DFT results

crystal & space group & functional & result \\
\hline
FeNi$_6$Cu & P$\bar{6}$m2 & r²SCAN & abs. cross section per particle volume (small sphere in water, 400–700 nm) 14 μm²/μm³; abs. cross section per particle volume (small sphere in water, 700–1350 nm) 3.9 μm²/μm³ \\
La$_8$FeIn$_2$ & C2/m & r²SCAN & Bader volume averaged over La sites 29.9 Å3; Bader volume averaged over Fe sites 26.9 Å3; Bader volume averaged over In sites 40.7 Å3 \\
CsKNaF$_3$ & P2$_1$/m & HSE & computed minimum direct band gap 7.70 eV; computed band-gap energy (incl. SOC) 7.69 eV \\
CaMg$_6$In$_6$ & Immm & r²SCAN & electric field gradient (EFG) V$_{zz}$ at calcium nuclei -0.58 ×10²¹ V/m²; asymmetry parameter η of the Ca EFG tensor 0.94; absolute value of eQV_zz/h at the calcium nucleus 0.572 MHz; highest-frequency Ca NQR line 0.111 MHz \\
NaLiSnO3 & C2/m & r²SCAN & non-SOC r2SCAN band gap 3.79 eV \\
K$_3$TlBr$_4$ & I4/mmm & r²SCAN+rVV10 & density of states effective mass for electrons 0.93 m_e; effective density of states in the conduction band at 300 K 2.3e+19 cm⁻³; energy difference between the first and second conduction bands 0.05 eV; hole effective mass m$_p$* 0.55 m_e; DOS effective mass m*$_{DOS}$ (holes) 1.5 m_e; effective density of states at the valence band edge at 300 K 4.7e+19 cm⁻³ \\
Pd5AuTe & P4/mmm, no. 123 & r²SCAN & first-neighbor distance r(Pd–Te) 2.65 Å; first-neighbor distance r(Pd–Au) 2.83 Å; shortest Pd–Pd distance 2.83 Å \\
K$_3$AgF$_7$ & Cm & r²SCAN & effective mass of electrons along the crystallographic b axis 22 m_e \\
C$_{18}$H$_{16}$CuNa$_2$O$_{16}$ & P$\bar{1}$ & r²SCAN+rVV10 & Cu local moment 0.66 Bohr magnetons \\
KGaCl3 & P21/c & HSE & computed E$_{gap}$ 5.26 eV \\
La$_3$GdZr$_4$O$_{14}$ & R$\bar{3}$m & r²SCAN & heat of formation -3.79 eV per atom \\
Hf$_3$Zr$_2$Pt$_2$ & C2/m & r²SCAN & width of the energy range where the principal components of Re ε differ in sign 0.00 eV; mean imaginary dielectric constant ε₂ due to interband transitions at wavelengths of 800 to 2500 nm 41 \\